Simulation summary

Task: estimate the r2SCAN result for an In atom (neighbours O at 2.07, 2.16, 2.20 and 2.59 Å; nearest metal Zn at 3.30 Å; 2.13 Å from the defect) with the most spin in its sphere at an O vacancy holding two H (charge +1; as H2; the missing O was bonded to 1 In, 1 Ga and 1 Zn; nearest metals In at 2.1 Å, Zn at 2.4 Å, Zn at 2.9 Å, Ga at 3.0 Å and Ga at 3.2 Å) in a-InGaZnO4 (cooling rate 3 K/ps) (remark: a learned potential made the glass; it may ionize in a larger cell; this form is never the stable one in HSE06).
Answer: integrated s spin density within the atom's PAW sphere 0.202 electrons, spin-up minus spin-down p occupancy of the atom's PAW sphere 0.076 electrons and d contribution to the atomic spin moment inside the PAW sphere 0.006 electrons

Q: What does r2SCAN-D4//ωB97X-D3(BJ) give for gaseous GaMe(OH2) (name: aqua(methyl)gallium) (remark: not checked against measurements; more diffuse functions might bind the anion more; the ion is at best metastable)?
A: The anion vertical detachment energy (anion consists of loosely bound fragments) is 0.44 eV.

Task: estimate the ωB97M(2)//PBE0-D3(BJ) result for the gas-phase reaction SiH3OC(CF3)(CHC(CF3)(O)) → SiHOC(CF3)(CHC(CF3)(O)) + H2 (remark: not checked against measurements; a ground state's spin is unsure).
Answer: molar reaction enthalpy at 298 K 110.2 kJ mol⁻¹

Task: estimate the r2SCAN+rVV10 result for monoclinic Hf0.5Zr0.5O2, space group P21/c, doped with aluminum (6.25% of cation sites) and containing 1.56% compensating oxygen vacancies (film constrained in plane to the (111) net of the polar phase, biaxially strained by +3%, own lowest-energy orientation, alloy modeled by one Hf15Zr15Al2O63 SQS).
Answer: average transverse effective charge Z*T of Al 3.35 e, average transverse effective charge Z*T of Hf 5.14 e, average transverse effective charge Z*T of Zr 5.23 e and average transverse effective charge Z*T of O -2.58 e